Simulation summary

Crystal, Space group, Case, Functional, Remark, Result, experimental value
Zr5Ta, P-62m, -, HISS, doubtful: the cell is unstable against strain in DFT, bulk modulus 116 GPa, -
Ag2CuAsSe4, I-4, -, PBEsol, -, shear modulus (Hill average) 14.38 GPa; Young's modulus (Hill average) 40.02 GPa; elastic constant C11 77.23 GPa; elastic constant C12 58.25 GPa; elastic constant C13 55.25 GPa; elastic constant C33 67.41 GPa, -
Rb2NaInF6, I4/m, +2.4% (110) biaxial strain, PBEsol, without LO-TO splitting, highest zone-center phonon frequency 485 cm-1, -
W2RuPt, I4/mmm, -, vdW-DF3-opt1, -, volume 14.9 Å³/atom, -
Y2Ir2Cu, Immm, -1.5% uniaxial strain along [010], r2SCAN, without LO-TO splitting, highest zone-center phonon frequency 209 cm-1, -
Ga3AlN3Sb, R3m, -, HSE06, doubtful: it includes the strain energy of another functional's geometry, formation energy -0.06 eV/atom, -
YNiP2, I-4m2, -, optB88-vdW, -, theoretical band gap 0.00 eV, -
V2AlC MAX phase, P63/mmc, "+4.5% uniaxial strain along [1-100], other dimensions held", PBEsol+DMFT, -, largest lasting moment of a d shell in the paramagnet 0.155 μB; largest instantaneous moment of a d shell 1.803 μB; mass enhancement of the quasiparticles 1.227, -
rutile tin dioxide, P4_2/mnm, -, r2SCAN, without LO-TO splitting, highest zone-center phonon frequency 765 cm-1, "highest zone-centre phonon 776 cm⁻¹ (rutile, single crystal, B2g, Raman)"
YGaOSe2, P4/nmm, -, HSE06, -, theoretical band gap 1.77 eV, -
BaRuAs, P4/nmm, on the lattice of BaRuP, mBEEF, -, theoretical band gap 0.00 eV, -
ordered SnCdSe1.5Te0.5, Pm, -, HSE06, -, volume 32.5 Å³/atom, -
InB3P4, R3m, at 10 GPa, HSE06, -, volume 13.3 Å³/atom, -
Hf3TiCN2, I4mm, -, SG4, -, density of states within about 0.2 eV of the Fermi level 0.490 states/eV per atom, -
Mg2Al2Te4Se, P-3m1, [1-100] axis strained uniaxially by +1%, r²SCAN+rVV10, -, theoretical smallest direct gap 1.407 eV, -
GaB3N4, Pm, -, LDA, -, volume 7.6 Å³/atom, -